Within DFT-PBEsol, ordered Hg0.5Zn0.5S0.75Se0.25 (R3m) (keeping the Cd2Zn2S3Se lattice) is found to have a calculated energy band gap of 0.19 eV.

Within hybrid DFT (HSE06), Ba3FeTa2O9 (P-3m1) (+3% (0001) biaxial strain, out-of-plane dimension fixed) is found to have a calculated energy band gap of 2.44 eV.

Within hybrid DFT (HSE06), Tl2MnSnTe4 (I-42m) ((001) in-plane biaxial strain of -2%) is found to have a calculated energy band gap of 0.89 eV.

ordered SnCdSe0.25S0.25Te1.5 (P-1) was studied in hybrid DFT (HSE06), where its calculated energy band gap equals 0.00 eV.

C2N2Se3 (Pnma) was studied in DD-r²SCANH, where its calculated energy band gap equals 3.84 eV.

Within r²SCANh, MgLu2SiSe6 (R-3) is found to have a calculated energy band gap of 1.52 eV.

Within DFT-PBEsol, Mg3VNi4 (R-3m) (uniaxial [11-20] strain of -2.4%) is found to have a calculated energy band gap of 0.00 eV.

AuZn2Ag (P4/mmm) was studied in hybrid DFT (HSE06), where its calculated energy band gap equals 0.00 eV.